Calculated properties

We ran PBEsol on the (1 0 0) facet of WGeSi [Cmmm, orthorhombic] (slab thickness = 9.2 Å) (remark: doubtful) and found that its density of states N(E) averaged over approximately EF ± 0.2 eV is 0.527 states/eV per atom.
When the (112̄0) facet of InGaPSb [P3m1, trigonal] (slab thickness = 8.4 Å) is calculated with LDA (remark: doubtful: it includes the strain energy of another functional's geometry), the surface formation energy is 0.39 J/m².
We ran LDA on a neutral Te-on-As antisite in Ge2As2Te5 [P-3m1] (36-atom cell) and found that its calculated widest gap in the density of states around EF is 0.203 eV and its calculated HOMO-LUMO energy gap ΔEHL is 0.000 eV.
When TaV [Pm3̄m, cubic] is calculated with PBE, the density of states N(E) averaged over approximately EF ± 0.4 eV is 1.522 states/eV per atom.
When an ultrathin sheet of Hf₂ZrSe₆ [P3̄1m, trigonal] (1-layer-thick film) is calculated with PBE+D3(BJ), the electron affinity χ is 5.03 eV.
We ran PBE on the (100) surface of C54 TiGe2 [Fddd] (3.8 Å film) and found that its surface formation energy is 1.36 J/m².
We ran PET-MAD-S 1.6 (machine-learned potential) on TaNbC₂ [P4/mmm, tetragonal] and found that its volume per atom is 11.2 Å3/atom.
We ran revPBE+D3(BJ) on a neutral aluminum vacancy (V_Al) (5-fold site) in BaAl₄ [I4/mmm, tetragonal] (biaxial ε∥ = +1.5% on (001), 25 atoms/cell) and found that its density of states N(E) averaged over approximately EF ± 0.4 eV is 0.340 states/eV per atom.